formula & space group & method & volume per atom [A^3/atom] \\
\hline
SnPtO4 & C2/m, no. 12 & rVV10 & 12.6 \\
MnAl & Pmma, no. 51 & PET-OMat-S (machine-learned potential) & 13.3 \\
RhPt2Al4 & C2/m & PET-OMat-S (machine-learned potential) & 15.4 \\
CaPb2Br6 & C2/m & DFT-LDA & 31.0 \\
LiBaNb2O6 & P4/mmm, no. 123 & MS0 & 13.0 \\
Mn6Pt2PdNi & P4mm, no. 99 & PET-OMat-S (machine-learned potential) & 14.1 \\
Ir2PdSi2 & P4/mbm, no. 127 & r²SCAN & 13.7 \\
Ag2Cu2Pd & Amm2 & GGA-PBEsol & 14.1 \\
SrIr4In6 & I-42m, no. 121 & r²SCAN & 22.2 \\
Si3Ge2C & Cmc21, no. 36 & DFT-LDA & 16.5 \\
OsRuRh8 & P2/m & r²SCAN & 13.7 \\
La4Cu8Ge2SbP5 & Fmm2 & MACE-MPA-0 (machine-learned potential) & 17.9 \\